Simulation summary

gadolinium aluminum oxide Gd3AlO6 [Cmc2_1, #36] / r2SCAN (remark: the magnetic order is undecided) / total magnetic moment per atom 0.00 μ_B/atom
magnesium copper germanide MgCuGe [Pnma, #62] / PET-MAD corrected by r2SCAN / volumetric latent heat ρL_f (with ρ of the cold crystal) 1.59 kJ/cm³
V3TeBr7 [P1, #1] / r2SCAN+U+rVV10 / heat of formation -0.92 eV per atom
Fe5Ni4Ge4 [P-43m] / r2SCAN / site magnetic moment (max.) 3.17 μB / magnetization 1.14 T / absolute value of the spin polarization at EF 16 % / energy change from FM to the most stable non-FM ordering 32 meV per magnetic atom
lithium lanthanum cadmium arsenide LiLaCdAs2 [P-3m1, #164] / HSE06 / calculated VBM–CBM gap 1.09 eV
YO2H2Cl [P2_1/m, #11] / r2SCAN+rVV10 / calculated VBM–CBM gap 5.19 eV
barium mercury oxide BaHgO2 [P6_322, #182] / r2SCANh / total magnetic moment per atom 0.00 μ_B/atom
Mn3Pt5 intermetallic [Im-3m, #229] / r2SCAN / calculated VBM–CBM gap 0.00 eV
rock-salt SrTe [Fm-3m, #225] / r2SCAN+rVV10 / density 4.83 g/cm^3 / crystal binding energy relative to isolated atoms 4.26 eV per atom; vs experiment: density = 4.83 g/cm³ (rock-salt), cohesive energy = 660 kJ/mol (heats of formation)
BaPb(CN2)2 [R-3m] / r2SCAN / total magnetic moment per atom 0.00 μ_B/atom
MnPd2Zn [I4/mmm] / r2SCAN / site magnetic moment (max.) 4.10 μB / magnetization 0.00 T / absolute value of the spin polarization at EF 0.0 % / energy change from FM to the most stable non-FM ordering -66 meV per magnetic atom
cesium copper fluoride Cs3CuF6 [C2/m, #12] / PBE / density 4.44 g/cm^3 / energy relative to competing phases -12 meV atom⁻¹ / crystal binding energy relative to isolated atoms 3.54 eV per atom